DFT results

We ran RPBE-D3//r2SCAN+rVV10 on NMe3 adsorbed on amorphous SiO2 with 4.1 OH per nm² (not dissociated, surface concentration 0.69E14 cm-2) (remark: the same calculation in r2SCAN+rVV10 missed its lab check; one small patch, and a learned potential made the glass; the surface is metastable, as it has a lower form; at best metastable, as a reacted form is lower in r2SCAN+rVV10) and found that its adsorption energy (negative if bound) is -0.97 eV.
We ran HSE06-D3//r2SCAN+rVV10 on CH$_2$ on clean α-Al$_2$O$_3$(0001) (not dissociated, surface concentration 0.73E14 cm-2) (remark: not checked against measurements) and found that its adsorption energy (negative if bound) is -2.95 eV.
We ran rev-vdW-DF2//r2SCAN+rVV10 on SiI$_4$ on a Si(100)-(2×1) slab whose dimer atoms each carry one H (not dissociated, surface concentration 0.85E14 cm-2) (remark: not checked against measurements) and found that its adsorption energy (negative if bound) is -0.46 eV.
We ran rev-vdW-DF2//r2SCAN+rVV10 on NEt3 adsorbed on hydroxylated monoclinic HfO2(-111), with 2.3 terminal OH and 2.3 bridging OH per nm² (coverage 0.76 per nm², intact) (remark: not checked against measurements) and found that its adsorption energy (negative if bound) is -0.89 eV.